Calculated properties

film of TiN (001) on Ca-terminated CaZrO₃ (010) (orthorhombic perovskite structure)
functional: r2SCAN+rVV10 with HSE06 band edges
electron Schottky barrier: 0.74 eV

hexagonal Zr (10-11)/orthorhombic BaCl₂ (101) contact
functional: r2SCAN+rVV10 with HSE06 band edges
remark: this method failed a lab check: a barrier's change between two metals on one substrate
electron Schottky barrier: 0.81 eV
hole Schottky barrier: 5.44 eV

amorphous Y₀.₈La₀.₂O₁.₅ in contact with 4H-SiC
functional: r2SCAN with hybrid band edges
remark: a learned potential made the glass; this method failed a lab check: barrier for electrons
conduction band offset (CBO, the insulator relative to the semiconductor): 0.131 eV

Ti₂Ga/AlGaAs₂ (110) metal-semiconductor junction
functional: r2SCAN with HSE06 band edges
remark: this method failed its lab check
electron Schottky barrier: 0.76 eV
hole Schottky barrier: 0.98 eV

tetragonal MoO₂ (100)/tetragonal NiSi₃P₄ (102) contact
functional: r2SCAN+rVV10 with HSE06 band edges
remark: this method failed a lab check: a barrier's change between two metals on one substrate
electron Schottky barrier: 0.55 eV
hole Schottky barrier: 0.37 eV

Fm-3m VN(100) on R-3m LaCuO2(01-12)
functional: r2SCAN+rVV10 with HSE06 band edges
remark: this method failed a lab check: a barrier's change between two metals on one substrate
electron Schottky barrier: 1.29 eV
hole Schottky barrier: 2.53 eV

CsCl-type HoRh (110)/tetragonal PbTiO₃ (100) contact
functional: r2SCAN+rVV10 with HSE06 band edges
remark: this method failed a lab check: a barrier's change between two metals on one substrate; 4f levels left out
electron Schottky barrier: 0.25 eV
hole Schottky barrier: 2.60 eV

ZrSi₂/Si (110) metal-semiconductor junction, with S segregation
functional: r2SCAN with HSE06 band edges
remark: this method failed its lab check
electron Schottky barrier: 0.55 eV
hole Schottky barrier: 0.57 eV

NbPt2 on AlGaN2(000-1)
functional: r2SCAN with HSE06 band edges
remark: this method failed its lab check
electron Schottky barrier: 2.07 eV
hole Schottky barrier: 2.12 eV

V₃Sn/diamond (111) metal-semiconductor junction
functional: r2SCAN with HSE06 band edges
remark: this method failed its lab check
electron Schottky barrier: 3.81 eV
hole Schottky barrier: 1.48 eV

P63/mmc PtSn(10-11) on Pnma GeSe(100)
functional: r2SCAN+rVV10 with HSE06 band edges
remark: this method failed a lab check: a barrier's change between two metals on one substrate
electron Schottky barrier: 0.68 eV
hole Schottky barrier: 0.66 eV

Pt5Ga3 on GaN(000-1)
functional: r2SCAN with HSE06 band edges
remark: this method failed its lab check
electron Schottky barrier: 1.14 eV
hole Schottky barrier: 2.01 eV

Hf₂Si/Si (001) metal-semiconductor junction, with C segregation
functional: r2SCAN with HSE06 band edges
remark: this method failed its lab check
electron Schottky barrier: 0.31 eV
hole Schottky barrier: 0.81 eV

Fe2P-type Pd₂Si (10-10)/rhombohedral BaNiF₆ (11-20) contact
functional: r2SCAN+rVV10 with HSE06 band edges
remark: this method failed a lab check: a barrier's change between two metals on one substrate
electron Schottky barrier: 0.54 eV
hole Schottky barrier: 3.44 eV

Ti₂AlN/ZnO (0001) metal-semiconductor junction
functional: r2SCAN with HSE06 band edges
remark: this method failed its lab check
electron Schottky barrier: -1.68 eV
hole Schottky barrier: 4.18 eV

Mo on CdSe(000-1)
functional: r2SCAN with HSE06 band edges
remark: this method failed a lab check: a barrier's change between two contacts on one III–V crystal; this method failed a lab check: a barrier's change between two nitrides or other such compounds on Si or Ge
electron Schottky barrier: 0.26 eV
hole Schottky barrier: 1.15 eV

ZrNi₂Si₂/AlP (110) metal-semiconductor junction
functional: r2SCAN with HSE06 band edges
remark: this method failed its lab check
electron Schottky barrier: 0.61 eV
hole Schottky barrier: 1.65 eV

hexagonal YSi₂ (10-10)/monoclinic Al₂O₃ (100) contact
functional: r2SCAN+rVV10 with HSE06 band edges
remark: this method failed a lab check: a barrier's change between two metals on one substrate
electron Schottky barrier: 2.66 eV
hole Schottky barrier: 3.98 eV

La₃S₄/Cd₂SeTe (001) metal-semiconductor junction
functional: r2SCAN with HSE06 band edges
remark: this method failed its lab check
electron Schottky barrier: -0.32 eV
hole Schottky barrier: 1.41 eV

hexagonal V₂AlC (0001)/tetragonal SrAu₂O₄ (110) contact
functional: r2SCAN+rVV10 with HSE06 band edges
remark: this method failed a lab check: a barrier's change between two metals on one substrate
electron Schottky barrier: 1.60 eV
hole Schottky barrier: 1.53 eV

ReSi/Si (001) metal-semiconductor junction, with Mg segregation
functional: r2SCAN with HSE06 band edges
remark: this method failed its lab check
electron Schottky barrier: 0.56 eV
hole Schottky barrier: 0.56 eV

Zr2Ni on Ge(001)
functional: r2SCAN with HSE06 band edges
remark: this method failed its lab check
electron Schottky barrier: 0.44 eV
hole Schottky barrier: 0.21 eV

Sm/CdS (0001) metal-semiconductor junction
functional: r2SCAN with HSE06 band edges
remark: this method failed a lab check: a barrier's change between two contacts on one III–V crystal; this method failed a lab check: a barrier's change between two nitrides or other such compounds on Si or Ge; 4f levels left out
electron Schottky barrier: -0.17 eV
hole Schottky barrier: 2.33 eV

IrO₂/InAlAs₂ (001) metal-semiconductor junction
functional: r2SCAN with HSE06 band edges
remark: this method failed a lab check: a barrier's change between two contacts on one III–V crystal; this method failed a lab check: a barrier's change between two nitrides or other such compounds on Si or Ge
electron Schottky barrier: 0.97 eV
hole Schottky barrier: 0.39 eV

face-centered cubic Rh (111)/hexagonal WS₂ (0001) contact
functional: r2SCAN+rVV10 with HSE06 band edges
remark: this method failed a lab check: a barrier's change between two metals on one substrate
electron Schottky barrier: 0.75 eV
hole Schottky barrier: 0.76 eV

Pnma Pt2Ge3(100) on P63mc AlN(10-10)
functional: r2SCAN+rVV10 with HSE06 band edges
remark: this method failed a lab check: a barrier's change between two metals on one substrate
electron Schottky barrier: 3.12 eV
hole Schottky barrier: 2.52 eV

YRh₂/GaN (000-1) metal-semiconductor junction
functional: r2SCAN with HSE06 band edges
remark: this method failed its lab check
electron Schottky barrier: -0.06 eV
hole Schottky barrier: 3.21 eV

anti-ThCr2Si2-type Gd₂BiO₂ (101)/orthorhombic BaPdS₂ (010) contact
functional: r2SCAN+rVV10 with HSE06 band edges
remark: this method failed a lab check: a barrier's change between two metals on one substrate; 4f levels left out
electron Schottky barrier: 0.10 eV
hole Schottky barrier: 1.10 eV

cubic PtAl (100)/B1 MgO (100) contact
functional: r2SCAN+rVV10 with HSE06 band edges
remark: this method failed a lab check: a barrier's change between two metals on one substrate
electron Schottky barrier: 3.21 eV
hole Schottky barrier: 3.48 eV

orthorhombic Ni₂Si (100)/trigonal Te (10-10) contact
functional: r2SCAN+rVV10 with HSE06 band edges
remark: this method failed a lab check: a barrier's change between two metals on one substrate
electron Schottky barrier: 0.22 eV
hole Schottky barrier: 0.19 eV

Ho/SiGe (110) metal-semiconductor junction
functional: r2SCAN with HSE06 band edges
remark: 4f levels left out
electron Schottky barrier: 0.56 eV
hole Schottky barrier: 0.48 eV

film of Re (0001) on Zr-terminated CaZrO₃ (010) (orthorhombic perovskite structure)
functional: r2SCAN+rVV10 with HSE06 band edges
electron Schottky barrier: 2.14 eV